formula & symmetry & case & theory & remark & result \\
\hline
ζ-niobium pentoxide & - & Ba on the Nb site & HSE06 & - & PL FWHM (300 K, electron capture, initial charge 0) 0.82 eV \\
one N atom on suspended monolayer graphene with a mono-H-terminated V6 vacancy (6 terminated rim atoms) & - & where it lands & r²SCAN+rVV10 & bonds of the sheet break open & distance from the midplane of the sheet 1.25 angstrom; Bader charge q on the N atom -1.03 e; N magnetic moment integrated in the PAW sphere 0.56 Bohr magnetons; smallest separation between the guest nitrogen and any carbon atom of the host sheet 1.38 angstrom; largest shift in position of a sheet atom 1.69 angstrom; magnetic moment from the integrated net spin density 1 Bohr magnetons \\
c-boron nitride & - & vanadium on the B site, charge 0, spin 1, about Td symmetry, nucleus: V with 4 N at 1.83 Å, part of the defect and with the most spin & PBEsol on HSE06 geometries & not checked against measurements & vanadium-51 quadrupolar coupling C$_Q$ 0.00 MHz \\
3C-silicon carbide & F$\bar{4}$3m, no. 216 & Si-vacancy-assisted migration of Si-site Te, path: the lowest for long-range travel, charge +1 & HSE06 & a rival form or path lies close; not checked against measurements & ΔP$_{min}$, lowest principal value of the transition-state elastic dipole tensor less the orientational average of the ground-state one (P > 0 for expansion) 6.8 eV; intermediate principal component of the activation elastic dipole, saddle point minus orientation-averaged ground state (positive if it expands the crystal) 22.2 eV; max. principal value of the migration dipole tensor, transition state minus orientational average of the ground state (> 0 for expansion) 28.0 eV \\
hydroxylated rutile SnO$_2$(110) with 4.7 terminal OH and 4.7 bridging OH per nm² & - & reaction O-Sn(tBu)(NMe2)2* + H2O → O-Sn(tBu)(NMe2)(OH)* + HNMe2 (co-reactant's ligand exchange; following O-H* + Sn(tBu)(NMe2)3 → O-Sn(tBu)(NMe2)2* + HNMe2; the grafted Sn is bonded to one O of the surface), 1.29 nm² cell & rev-vdW-DF2//r²SCAN+rVV10 & r2SCAN+rVV10 missed its lab check on barriers; a lower path may exist; sensitive to the slab's thickness & forward reaction barrier from the adsorbed state 0.44 eV; TS energy vs. separated reactants -0.14 eV \\
second reaction intermediate of Si-Ge bond breaking in the wet etching of SiGe by aqueous OH⁻ (cluster model SiF$_3$-Ge(SiH$_3$)$_3$) & - & 3 further explicit waters, etchant at 1 mol/L, associative path; at this point: with the bond broken and a new group on the center & ωB97M-V/SMD//B3LYP-D4 & - & central Si atomic charge (IAO) 2.11 e; charge of the departing Ge atom in the intrinsic atomic orbital basis -0.61 e; WBI of the newly formed Si–O bond 0.89 \\
polar orthorhombic (Pca21) ZrO2 with Ce on 6.25% of the cation sites & - & clamped to the polar phase's (001) plane at +2% biaxial strain, in its own lowest orientation, one quasi-random Zr30Ce2O64 cell & LDA & not checked against measurements & min(a$_{pc}$, b$_{pc}$, c$_{pc}$) 4.973 angstrom; second-longest pseudocubic lattice parameter 5.144 angstrom; largest pseudocubic lattice parameter 5.334 angstrom \\
C_Si near the 4H-SiC(1$\bar{1}$00)/SiO$_2$ interface & - & 2.7 Å into the amorphous SiO2 from interface 1, at a site bonded to 4 O & HSE06 & one site in one model; one charge is only metastable; this method missed its lab check; includes rebonding & 1D configuration coordinate offset ΔQ, charge states 0/-2 15.8 amu^½ Å \\
gaseous Re(SiH2Cl)Cl4 & - & - & PBE0-D3(BJ)//ωB97X-D3(BJ) & the singlet is spin-contaminated, so the true gap may be twice this; strong spin-orbit coupling is left out & energy of the singlet state with respect to the triplet state 29.7 kJ mol⁻¹ \\
hafnium carbide (HfC) & Fm$\bar{3}$m, no. 225 & Pt hopping between interstitial positions & PBEsol on r²SCAN geometries & not checked against measurements & E$_m$ (3D) 2.79 eV; solution energy at the highest saddle point, relative to bulk Pt 9.69 eV; energy of the true interstitial relative to the lowest-energy configuration, in which it occupies a host site 2.36 eV; activation energy for migration as a true interstitial, with no stop on a host atom's site 0.45 eV \\
amorphous SiO$_2$ bearing 4.1 fluorine atoms per square nanometer & - & C atom (in C8H24MoN4; bonded to 3 H and N; one of 8 alike) of reacted Mo(NMe2)4 (inserted into a surface Si-O bond), coverage 0.69 per nm² & r²SCAN+rVV10 & one small patch, and a learned potential made the glass; the surface is metastable, as it has a lower form; other products may be lower & shortest C–H bond 1.09 angstrom; distance from C to its farthest bonded H neighbor 1.10 angstrom; d_C-N 1.45 angstrom; height z (z = 0 at the top heavy atom of the adsorbate-free surface) 2.6 angstrom \\
diamond-cubic germanium & - & P–vacancy pair (V$_{Ge}$–P$_{Ge}$), at the measured lattice, charge -2, spin 1/2, about Cs symmetry, nucleus: Ge with 4 Ge at 2.46 to 2.51 Å, 4.43 Å from the atom with the most spin, mean of 2 alike & HSE06 & probably depends on the cell's size; sensitive to the k-mesh & local spin population from Voronoi analysis 0.014 electrons; integrated s spin density inside the atomic PAW sphere 0.002 electrons; atomic p spin population ρ$_p$ (PAW sphere) 0.007 electrons \\
individual Cr atom on the (0001) surface of Ru & - & - & transition-state theory on r²SCAN+rVV10 & this method missed its lab check on barriers; functionals disagree on its spin & hopping rate per path in the easiest direction at 25 °C 4.8e+09 s⁻¹; hopping rate per path in the easiest direction at 100 °C 1.7e+10 s⁻¹; hopping rate per path in the easiest direction at 250 °C 7.1e+10 s⁻¹ \\
MoP & P-6m2 & Ga migration by the vacancy mechanism, on Mo's site, paired with a vacancy of Mo & RPBE on r²SCAN geometries & not checked against measurements; a structure wasn't relaxed in its final electronic state & vacancy–solute binding energy, positive for attraction 0.43 eV \\
single Cs atom on Se-deficient freestanding monolayer GaSe, one Se atom removed from the top surface & - & - & HSE06+rVV10 on r²SCAN+rVV10 geometries & the same calculation in r2SCAN+rVV10 missed its lab check & E$_b$ at the lowest-energy site, relative to the free atom (positive = bound) 2.52 eV; ΔE at the most stable site, relative to an adatom on the defect-free sheet -1.26 eV \\
the reaction Al(N(CH3)2)2(Cp)* → Al(N(CH3)2)2* + (Cp)* on Al-terminated NiAl(100) & - & - & harmonic transition-state theory on rev-vdW-DF2 & this method missed its lab check on barriers; an adsorbate's ring lies on the surface, and has nearly left its metal & base-10 logarithm of the forward reaction rate constant in s⁻¹ at 200 °C 4.4; base-10 logarithm of the forward reaction rate constant in s⁻¹ at 300 °C 6.4; base-10 logarithm of the forward reaction rate constant in s⁻¹ at 400 °C 7.8 \\
m-hafnium oxide & - & Se on the O site, charge -1, spin 1/2, on the O site with 3 Hf at a mean 2.08 Å, about C1 symmetry, nucleus: Hf with 7 O at 2.05 to 2.27 Å, 3.09 Å from the atom with the most spin & HSE06 & hardly checked against measurements for such a metal; the orbital term is left out, and may be large; the isotropic part lacks core polarization & smallest-magnitude principal value of the ¹⁷⁷Hf hyperfine tensor -10.2 MHz; intermediate-magnitude principal value of the ¹⁷⁷Hf hyperfine tensor -25.6 MHz; ¹⁷⁷Hf principal hyperfine coupling constant (largest in magnitude) -30.7 MHz \\
amorphous indium zinc oxide with an atomic In:Zn ratio of 2:1 & - & O atom (bonded to 4 Zn; 2.98 Å from the defect) at an O vacancy with one H 4.4 Å away (charge -1; as H on metal; the missing O was bonded to 2 In and 2 Zn; the metals nearest to the vacant site are In at 1.8 Å, In at 2.0 Å, Zn at 2.2 Å, Zn at 3.2 Å and In at 3.5 Å) & r2SCAN & such values missed their lab check; a learned potential made the glass; the structure isn't a minimum in HSE06; it may ionize in a larger cell; metals trap two of the electrons, and in HSE06 such forms are almost never as stable as charge +1 & ¹⁷O quadrupolar coupling constant C_Q -1.12 MHz; quadrupolar asymmetry 0.79 \\
ferroelectric orthorhombic (Pca2_1) Hf$_{0.5}$Zr$_{0.5}$O$_2$(001) sandwiched between RuAl(110) electrodes under short-circuit conditions & - & 8 cation planes thick, ordered alloy, CsCl-type RuAl strained to fit the film, abrupt single-domain model, polarization counted from cubic fluorite, with 1 O removed for each outermost cation at its top interface, at the bottom electrode & TASK on r²SCAN+rVV10 geometries & the same calculation in r2SCAN+rVV10 missed its lab check; includes any change in the interface's bonding & electron barrier with polarization pointing away from the electrode minus that with it pointing toward the electrode -0.40 eV \\
amorphous In-Ga oxide (In:Ga = 1:1) & - & H atom (of a hydroxyl; nearest O at 0.997 and 1.74 Å; its O has Ga at 1.87 Å (which has 4 O), Ga at 1.94 Å (5 O)) at an O vacancy holding two H (charge +2; as one H on metal and a hydroxyl; the missing O was bonded to 3 Ga; nearest metals Ga at 1.9 Å, Ga at 2.0 Å, Ga at 2.4 Å, In at 3.3 Å and Ga at 3.3 Å) & HSE06 on r²SCAN geometries & such values missed their lab check, which had only other elements; a learned potential made the glass & ²H NMR quadrupolar coupling parameter C_Q 0.199 MHz; quadrupolar asymmetry 0.08 \\
o-phase Hf$_{0.5}$Zr$_{0.5}$O$_2$(100) on an amorphous SiO$_2$ layer & - & added Al atom (bonded to 4 O at 1.77 to 1.83 Å; 1.7 Å into the orthorhombic Hf0.5Zr0.5O2 from the interface) at an O vacancy with 2 Al in place of Hf and Zr beside it (charge 0; 1.1 Å into the orthorhombic Hf0.5Zr0.5O2 from the interface) in a stack & r²SCAN ΔSCF on HSE06 geometries & atoms' shifts narrowly missed their lab check; one small model of the interface; the alloy is an ordered stand-in & core-level Al 2p binding energy (from the valence band maximum of orthorhombic Hf0.5Zr0.5O2, calibrated to one measured line) 72.47 eV \\
Pd at the Cu(111)/B1-TaN(111) CSL interface (Ta termination) & - & one solute atom per 0.72 nm², matched at 13:9 surface cells, rotated by 13.9°, TaN strained by -2.3% and -2.3% & r2SCAN & this method missed its lab check; an idealized interface, with no sites tried inside the TaN; the partner has distorted; the conductor would break within itself first & Rice-Wang change in cleavage work per impurity atom (negative when embrittling), impurity left on the Cu side of the cleaved interface -0.11 eV; ΔW$_{sep}$ (solute on the Cu fracture surface) -0.02 J m-2 \\
EtCpH adsorbed on Ir(100) & - & EtCpH: 1-ethylcyclopentadiene & detailed balance with unit sticking on optB88-vdW//rev-vdW-DF2 & the same calculation in rev-vdW-DF2 missed its lab check on binding energies & log10 of the rate constant for desorption in s⁻¹ at 200 °C -12.7; log10 of the rate constant for desorption in s⁻¹ at 300 °C -7.1; log10 of the rate constant for desorption in s⁻¹ at 400 °C -3.2 \\
(111)-oriented bixbyite In$_2$O$_3$ with a bare surface & - & C atom (bonded to 3 F and C; one of 2 alike) of intact adsorbed hexafluoroacetylacetone (enol), coverage 0.56 per nm² & r²SCAN+rVV10 & - & d_C-F 1.34 angstrom; bond length d(C-C) 1.54 angstrom; height z (z = 0 at the top heavy atom of the adsorbate-free surface) 2.4 angstrom \\
CuInP$_2$S$_6$-type CuInP$_2$Se$_6$ monolayer & - & at +1% biaxial strain, relaxed from a polar start, dipole pointing up & r²SCAN+rVV10 & not checked against measurements & lattice constant 6.480 angstrom; thickness d (outermost atomic plane to outermost atomic plane) 3.49 angstrom; vertical electric polarisation P_2D (upwards taken as positive) 3.3 pC/m; step in the planar-averaged electrostatic potential, upper vacuum minus lower 0.373 V; mean 2D in-plane stress, positive in tension 0.82 N/m \\
gaseous SbH2(NiPr2) & - & name: (diisopropylamido)dihydridoantimony & G0W0@ωB97X-D3(BJ)//ωB97X-D3(BJ) & - & binding energy of occupied level 1, counted from the highest, with levels of like energy grouped 8.0 eV \\
reactant adduct in the vapor-phase ligand-exchange step Sc(C$_2$H$_5$)Cl$_2$ + Zn(C$_2$H$_5$)$_2$ → Sc(C$_2$H$_5$)$_2$Cl + Zn(C$_2$H$_5$)Cl & - & singlet & PBE0-D3(BJ)//ωB97X-D3(BJ) & not checked against measurements & enthalpy relative to the separated reactants at 298 K -122.6 kJ mol⁻¹ \\
amorphous indium gallium oxide with an atomic In:Ga ratio of 2:1 & - & In atom (bonded to 6 O; 2.44 Å from the defect) at interstitial H (charge +1; as a hydroxyl; nearest metals Ga at 2.3 Å, In at 2.4 Å, Ga at 2.6 Å, In at 3.0 Å and In at 3.4 Å) & HSE06 on r²SCAN geometries & such values missed their lab check, which had only other elements; a learned potential made the glass & ¹¹⁵In quadrupolar coupling constant C_Q -279 MHz \\
H elimination from adsorbed Ir(CH$_2$CHCH$_2$) to adsorbed Ir(CH$_2$CHCH) on Si-terminated IrSi(011) (lattice axes b < a < c) carrying 15.3 preadsorbed Si/nm² & - & 1.57 nm² cell & harmonic transition-state theory on r²SCAN+rVV10//rev-vdW-DF2 & the same calculation in rev-vdW-DF2 missed its lab check on clean surfaces' barriers; the surface itself rearranges; an adsorbed state may be short-lived; the layer is metastable & base-10 logarithm of the forward reaction rate constant in s⁻¹ at 200 °C -11.9; base-10 logarithm of the forward reaction rate constant in s⁻¹ at 300 °C -7.6; base-10 logarithm of the forward reaction rate constant in s⁻¹ at 400 °C -4.5 \\
slab model of the orthorhombic Pca21 Hf$_{0.5}$Zr$_{0.5}$O$_2$ (001) surface (free-standing, 6 cation layers) & - & polar axis c, Hf and Zr in alternate planes, 1×2 cell, with 2 × (OH⁻ added on the positive face and H⁺ added on the negative face), doped with 1 Zn for Hf and 1 O vacancy per 53 Å² cell, dopants in the outermost cation layer at the polarization's negative face & r²SCAN on r²SCAN+rVV10 geometries & not checked against measurements; includes a lasting rearrangement of the host & E$_{sol}$ (wurtzite ZnO consumed, monoclinic HfO$_2$ released) -0.098 eV per Zn \\
dysprosium oxide (Dy$_2$O$_3$) & Ia$\bar{3}$, no. 206 & Nb on the Dy site, on the 8a site with 6 O neighbours at a mean 2.28 Å & HSE06 & less sure for a partly filled d or f shell; the host's gap may be too narrow & E(+2/+1) - E$_{VBM}$ 3.60 eV; E$_{CBM}$ - E(+2/+1) 1.86 eV; E(+1/0) - E$_{VBM}$ 4.53 eV; E$_{CBM}$ - E(+1/0) 0.93 eV; E(0/-1) - E$_{VBM}$ 5.15 eV; E$_{CBM}$ - E(0/-1) 0.32 eV \\
Mo$_{60}$Si$_{15}$C$_{25}$ in the amorphous state & - & melt-quenched & LDA on PBEsol geometries & some light atoms bonded to each other; a learned potential made the glass & electronic DOS N(ε$_F$) per atom 0.55 states/(eV atom) \\